Computed values

| compound | space group | method | remark | result |
|---|---|---|---|---|
| ordered Cs$_{0.5}$Na$_{2.5}$As | No. 71 | r2SCAN+rVV10 | - | elongation of the equilibrium shape 1.04; flatness of the equilibrium shape 1.12; share of the equilibrium shape on its main form of face 28 %; mean surface energy of the equilibrium shape 0.37 J/m²; formation energy of a 5 nm particle -0.403 eV per atom; sphericity of the equilibrium shape 0.94 |
| CoTa$_5$ | No. 12 | DFT-r2SCAN | - | elongation of the equilibrium shape 1; flatness of the equilibrium shape 1.024; mean surface energy of the equilibrium shape 2.71 J/m²; formation energy of a 5 nm particle 0.326 eV per atom; sphericity of the equilibrium shape 0.95 |
| WGd$_6$O$_{12}$ | No. 148 | DFT-r2SCAN | - | elongation of the equilibrium shape 1; flatness of the equilibrium shape 1.107; share of the equilibrium shape on its main form of face 66 %; mean surface energy of the equilibrium shape 0.93 J/m²; formation energy of a 5 nm particle -3.402 eV per atom; sphericity of the equilibrium shape 0.86 |
| VTa$_3$O$_8$ | No. 8 | DFT-r2SCAN | - | elongation of the equilibrium shape 1.12; flatness of the equilibrium shape 1.02; share of the equilibrium shape on its main form of face 32 %; mean surface energy of the equilibrium shape 1.019 J/m²; formation energy of a 5 nm particle -2.749 eV per atom; sphericity of the equilibrium shape 0.90 |
| In3GaO6 | R-3 | DFT-r2SCAN | - | elongation of the equilibrium shape 1; flatness of the equilibrium shape 1.051; share of the equilibrium shape on its main form of face 34 %; mean surface energy of the equilibrium shape 1.29 J/m²; formation energy of a 5 nm particle -1.762 eV per atom; sphericity of the equilibrium shape 0.91 |
| ZnP | Pbca | r2SCAN+rVV10 | with most of the surface rearranged | elongation of the equilibrium shape 1.07; flatness of the equilibrium shape 1.093; share of the equilibrium shape on its main form of face 63 %; mean surface energy of the equilibrium shape 0.87 J/m²; formation energy of a 5 nm particle -0.130 eV per atom; sphericity of the equilibrium shape 0.93 |
| Fe3Ni2 | P4/mmm | DFT-r2SCAN | - | elongation of the equilibrium shape 1.01; flatness of the equilibrium shape 1; share of the equilibrium shape on its main form of face 39 %; mean surface energy of the equilibrium shape 2.46 J/m²; formation energy of a 5 nm particle 0.149 eV per atom; sphericity of the equilibrium shape 0.95 |
| CsSnS3 | P-1 | r2SCAN+rVV10 | - | elongation of the equilibrium shape 1.11; flatness of the equilibrium shape 1.89; share of the equilibrium shape on its main form of face 40 %; mean surface energy of the equilibrium shape 0.28 J/m²; formation energy of a 5 nm particle -0.800 eV per atom; sphericity of the equilibrium shape 0.83 |
| DyZn5 | P6/mmm | r2SCAN+rVV10 | - | elongation of the equilibrium shape 1.04; flatness of the equilibrium shape 1; share of the equilibrium shape on its main form of face 35 %; mean surface energy of the equilibrium shape 1.53 J/m²; formation energy of a 5 nm particle -0.160 eV per atom; sphericity of the equilibrium shape 0.98 |
| Al$_3$Hf$_3$C$_5$ | No. 194 | DFT-r2SCAN | - | elongation of the equilibrium shape 1; flatness of the equilibrium shape 1.21; share of the equilibrium shape on its main form of face 50 %; mean surface energy of the equilibrium shape 2.207 J/m²; formation energy of a 5 nm particle -0.489 eV per atom |
| MgCN2 | R-3m | DFT-r2SCAN | - | elongation of the equilibrium shape 1.77; flatness of the equilibrium shape 1; share of the equilibrium shape on its main form of face 100 %; mean surface energy of the equilibrium shape 0.55 J/m²; formation energy of a 5 nm particle -0.695 eV per atom; sphericity of the equilibrium shape 0.76 |
| Pd$_2$Mg$_3$Sc$_3$ | No. 189 | DFT-r2SCAN | - | elongation of the equilibrium shape 1; flatness of the equilibrium shape 1.05; share of the equilibrium shape on its main form of face 42 %; mean surface energy of the equilibrium shape 1.17 J/m²; formation energy of a 5 nm particle -0.296 eV per atom; sphericity of the equilibrium shape 0.96 |
| Cu$_2$Sr$_4$O$_7$ | No. 14 | r2SCAN+U | - | elongation of the equilibrium shape 1.21; flatness of the equilibrium shape 1.259; share of the equilibrium shape on its main form of face 38 %; mean surface energy of the equilibrium shape 0.87 J/m²; formation energy of a 5 nm particle -2.114 eV per atom |
| KSn3As3 | Pnma | r2SCAN+rVV10 | - | elongation of the equilibrium shape 1.17; flatness of the equilibrium shape 1.65; share of the equilibrium shape on its main form of face 30 %; mean surface energy of the equilibrium shape 0.514 J/m²; formation energy of a 5 nm particle -0.196 eV per atom; sphericity of the equilibrium shape 0.89 |
| Nb$_2$Mn$_2$Zn$_2$O$_9$ | No. 165 | DFT-r2SCAN | - | elongation of the equilibrium shape 1.06; flatness of the equilibrium shape 1; share of the equilibrium shape on its main form of face 39 %; mean surface energy of the equilibrium shape 0.97 J/m²; formation energy of a 5 nm particle -2.243 eV per atom; sphericity of the equilibrium shape 0.94 |
| AgBa$_2$O$_3$ | No. 71 | DFT-r2SCAN | - | elongation of the equilibrium shape 1.03; flatness of the equilibrium shape 1.064; share of the equilibrium shape on its main form of face 54 %; mean surface energy of the equilibrium shape 0.55 J/m²; formation energy of a 5 nm particle -1.954 eV per atom; sphericity of the equilibrium shape 0.84 |